According to r²SCAN, Ti6AuAs2 [P-62m, No. 189] has a minimum titanium–gold bond distance d_min of 2.56 Å and a minimum titanium–arsenic bond distance d_min of 2.60 Å.
At the r2SCAN+rVV10 level, CsBSe3 [P21/c] shows a modulus of elasticity in shear of 8.7 GPa, a Young's modulus of elasticity of 22.5 GPa, a Poisson's coefficient ν of 0.29, a mass density of 4.48 g cm⁻³, a bulk modulus (K) of 16.8 GPa and a universal anisotropy factor AU of 3.4.
At the r2SCAN+U level, Ba2MnPdO6 [R-3m, No. 166] shows a conduction-band effective mass of 2.80 mₑ.
According to r²SCAN, Ba2Ir3Al9 [Cmcm, No. 63] has a 5p orbital population per Ba atom (occupied states) of 5.9, a Ba 5p-band center vs. EF (occupied states) of -13.14 eV, a 5d orbital population per Ir atom (occupied states) of 8.2, an Ir 5d-band center vs. EF (occupied states) of -2.89 eV, a 3p orbital population per Al atom (occupied states) of 2.3 and an Al 3p-band center vs. EF (occupied states) of -3.46 eV.
According to r2SCAN+U, cubic Cu3B7O13Br has a mean Bader basin volume V_Bader of Cu of 10.2 Å³, a mean Bader basin volume V_Bader of B of 1.1 Å³, a mean Bader basin volume V_Bader of O of 11.1 Å³ and a mean Bader basin volume V_Bader of Br of 30.2 Å³.
At the r2SCAN+U level, Na4VO4 [P-1, No. 2] shows a magnetic moment of 0.00 μB/atom.
According to r²SCAN, Ag2AlSn [P4/mmm] has an interband imaginary permittivity ε″ at 3 eV of 9.6 and an interband imaginary permittivity ε″ at 5 eV of 3.1.
According to r²SCAN, Ba2Rh4Sn3Bi [P-4m2, No. 115] has a density of states at the Fermi level of 0.60 per eV per atom.
According to r²SCAN, Ca2Mg(BO3)2 [C2/m, No. 12] has an electron density-of-states effective mass of 0.96 mₑ, an effective DOS Nc (T = 300 K) of 2.4e+19 cm⁻³, a gap to the next-higher conduction band of 0.82 eV, a mh* of 1.7 mₑ, a mh* (DOS) of 3.7 mₑ and a hole effective density of states (Nv) at 300 K of 1.8e+20 cm⁻³.
According to r2SCAN+rVV10, C4H10ClF2N [P21/c, No. 14] has a hole effective mass at 8° from [10−1] of 9.8 mₑ, an effective hole mass parallel to b of 28 mₑ and an effective hole mass along a direction tilted 29° from the normal to the b–c plane of 42 mₑ.
At the r²SCAN level, Ba2CaAg [P4mm, No. 99] shows a mean Bader basin volume V_Bader of Ba of 47.9 Å³, a mean Bader basin volume V_Bader of Ca of 30.6 Å³ and a mean Bader basin volume V_Bader of Ag of 46.4 Å³.
According to r²SCAN, Zr5BSb3 [P63/mcm, No. 193] has a stiffness matrix element C11 of 244 GPa, a stiffness matrix element C12 of 77.5 GPa, a stiffness matrix element C13 of 63.0 GPa, a stiffness matrix element C33 of 230 GPa and a stiffness matrix element C44 of 75.2 GPa.